First-principles data

Q: What does r2SCAN+rVV10 give for Pt$_{3}$PbSnSe$_{2}$ in R$\bar{3}$m, #166 (no spin)?
A: The bulk modulus B$_{0}$ is 79 GPa.

Task: estimate the DFT (r2SCAN) result for Mn$_{3}$Fe$_{3}$Ga$_{2}$ in Pmmm, #47.
Answer: bulk modulus B$_{0}$ 121 GPa

Task: estimate the r2SCAN+U result for MnAgF₆ in P1̄, no. 2.
Answer: bulk modulus B$_{0}$ 34 GPa

Q: What does DFT (PBEsol) give for Chevrel-phase BaMo$_{6}$S$_{8}$?
A: The bulk modulus B$_{0}$ is 64 GPa.

Task: estimate the r2SCAN+rVV10 result for Zn$_{3}$Te$_{2}$Se in Cc, #9.
Answer: bulk modulus B$_{0}$ 57 GPa

Task: estimate the DFT (r2SCAN) result for sulphohalite (Na$_{6}$(SO$_{4}$)$_{2}$ClF).
Answer: bulk modulus B$_{0}$ 47 GPa

Q: What does DFT (PBEsol) give for Co$_{3}$Si in P6$_{3}$/mmc, #194?
A: The bulk modulus B$_{0}$ is 275 GPa.

Q: What does DFT (r2SCAN) give for RuIr in P$\bar{6}$m2, #187?
A: The bulk modulus B$_{0}$ is 361 GPa.

Task: estimate the r2SCAN+rVV10 result for Cs$_{3}$AlTe$_{3}$ in P2$_{1}$/c, #14.
Answer: bulk modulus B$_{0}$ 13 GPa

Task: estimate the DFT (r2SCAN) result for Ag$_{6}$Al in C2/m, #12.
Answer: bulk modulus B$_{0}$ 107 GPa

Task: estimate the DFT (r2SCAN) result for Mn2RuAl3 in Pmma.
Answer: bulk modulus B$_{0}$ 116 GPa

Q: What does DFT (r2SCAN) give for HfNbC$_{2}$ in R$\bar{3}$m, #166?
A: The bulk modulus B$_{0}$ is 280 GPa.

Q: What does DFT (r2SCAN) give for spinel Y2MgS4 in Fd-3m?
A: The bulk modulus B$_{0}$ is 67 GPa.

Q: What does DFT (r2SCAN) give for Sc$_{4}$SbTe$_{3}$ in I4/mmm, #139?
A: The bulk modulus B$_{0}$ is 67 GPa.

Q: What does DFT (r2SCAN) give for Ca$_{2}$RuO$_{4}$ in P2$_{1}$/c, #14?
A: The bulk modulus B$_{0}$ is 139 GPa.

Task: estimate the DFT (r2SCAN) result for ZrFe$_{6}$Ga$_{6}$ in Immm, #71.
Answer: bulk modulus B$_{0}$ 135 GPa

Q: What does DFT (r2SCAN) give for CrNi$_{3}$Sb$_{4}$ in P$\bar{3}$m1, #164?
A: The bulk modulus B$_{0}$ is 106 GPa.

Task: estimate the r2SCAN+U result for Sr$_{4}$Fe$_{6}$O$_{13}$ in Iba2, #45.
Answer: bulk modulus B$_{0}$ 126 GPa

Task: estimate the DFT (r2SCAN) result for Dy3Ni2Ge3 in Cmcm.
Answer: bulk modulus B$_{0}$ 104 GPa

Task: estimate the DFT (r2SCAN) result for Cd$_{2}$TiO$_{4}$ in Fd$\bar{3}$m, #227.
Answer: bulk modulus B$_{0}$ 156 GPa

Task: estimate the DFT (r2SCAN) result for RuOs in P-6m2.
Answer: bulk modulus B$_{0}$ 386 GPa

Task: estimate the DFT (r2SCAN) result for TaCoB2 in Pnma.
Answer: bulk modulus B$_{0}$ 314 GPa

Task: estimate the DFT (r2SCAN) result for TiGeSi in Cmcm.
Answer: bulk modulus B$_{0}$ 124 GPa

Q: What does r2SCAN+rVV10 give for Bi2MnTe4 in R-3m?
A: The bulk modulus B$_{0}$ is 33 GPa.

Q: What does DFT (r2SCAN) give for HfMnAl in Amm2?
A: The bulk modulus B$_{0}$ is 107 GPa.

Q: What does DFT (r2SCAN) give for PdNb3S6 in P6322?
A: The bulk modulus B$_{0}$ is 82 GPa.

Task: estimate the DFT (r2SCAN) result for YTa$_{3}$O$_{9}$ in P2$_{1}$/m, #11.
Answer: bulk modulus B$_{0}$ 149 GPa

Task: estimate the DFT (r2SCAN) result for Li2Ca2Ta3O10 in I4/mmm.
Answer: bulk modulus B$_{0}$ 129 GPa

Q: What does DFT (r2SCAN) give for LiScO$_{2}$ in I4$_{1}$/amd, #141?
A: The bulk modulus B$_{0}$ is 131 GPa.

Task: estimate the DFT (r2SCAN) result for Fe$_{3}$Ni$_{4}$Al in I4/mmm, #139.
Answer: bulk modulus B$_{0}$ 186 GPa

Task: estimate the DFT (PBEsol) result for Y2Mg2Ti in I4/mmm.
Answer: bulk modulus B$_{0}$ 46 GPa

Q: What does DFT (r2SCAN) give for MnCoGa in I4mm, #107?
A: The bulk modulus B$_{0}$ is 157 GPa.